compound & space group & observed & functional & result \\
\hline
hexagonal Na$_6$MgO$_4$ & P6$_3$mc & - & r2SCAN & crystallographic density D$_x$ 2.62 g/cm³; energy relative to the most stable decomposition products 13 meV/atom; cohesive energy (E$_{coh}$) 3.41 eV atom⁻¹ \\
LiScSe2 & I41/amd & - & r2SCAN & crystallographic density D$_x$ 4.25 g/cm³; energy relative to the most stable decomposition products 34 meV/atom; cohesive energy (E$_{coh}$) 4.46 eV atom⁻¹ \\
hexagonal K$_2$Cu$_3$S$_3$ & P$\bar{6}$2m & - & r2SCAN & crystallographic density D$_x$ 3.18 g/cm³; energy relative to the most stable decomposition products 52 meV/atom; cohesive energy (E$_{coh}$) 3.51 eV atom⁻¹; N(E$_F$) 0.22 per eV per atom \\
tetragonal Dy$_2$BiN & P4/nmm & - & r2SCAN & crystallographic density D$_x$ 9.78 g/cm³; energy relative to the most stable decomposition products 29 meV/atom; N(E$_F$) 0.07 per eV per atom \\
monoclinic NaUO$_2$(BO$_3$) & Cm & NaUO2(BO3) (orthorhombic, Pbcm): density = 5.5 g/cm³ (X-ray) & r²SCAN+rVV10 & crystallographic density D$_x$ 5.50 g/cm³; energy relative to the most stable decomposition products 40 meV/atom; cohesive energy (E$_{coh}$) 6.34 eV atom⁻¹ \\
CsRbHfO3 & Cmcm & - & r²SCAN+rVV10 & crystallographic density D$_x$ 5.88 g/cm³; energy relative to the most stable decomposition products 22 meV/atom; cohesive energy (E$_{coh}$) 5.54 eV atom⁻¹ \\
cubic PtInGa & F$\bar{4}$3m & - & r2SCAN & crystallographic density D$_x$ 10.62 g/cm³; energy relative to the most stable decomposition products 56 meV/atom; cohesive energy (E$_{coh}$) 4.20 eV atom⁻¹; N(E$_F$) 0.37 per eV per atom \\
orthorhombic BeRh$_2$O$_4$ & Pnma & - & r2SCAN & crystallographic density D$_x$ 6.84 g/cm³; energy relative to the most stable decomposition products -18 meV/atom; cohesive energy (E$_{coh}$) 5.23 eV atom⁻¹ \\
LiSr2AgSb2 & Pmmn & - & r2SCAN & crystallographic density D$_x$ 5.21 g/cm³; energy relative to the most stable decomposition products 3 meV/atom; cohesive energy (E$_{coh}$) 3.19 eV atom⁻¹ \\
hexagonal La$_5$Al & P$\bar{6}$2m & - & r2SCAN & crystallographic density D$_x$ 6.11 g/cm³; cohesive energy (E$_{coh}$) 3.98 eV atom⁻¹; N(E$_F$) 1.495 per eV per atom \\
KAuF4 & I4/mcm & density = 5.07 g/cm³ (KBrF4 type, powder, X-ray density) & r2SCAN & crystallographic density D$_x$ 5.07 g/cm³; cohesive energy (E$_{coh}$) 3.26 eV atom⁻¹ \\
monoclinic Hg$_3$SO$_4$ & P2/c & - & r²SCAN+rVV10 & crystallographic density D$_x$ 7.85 g/cm³; energy relative to the most stable decomposition products 44 meV/atom; cohesive energy (E$_{coh}$) 2.99 eV atom⁻¹ \\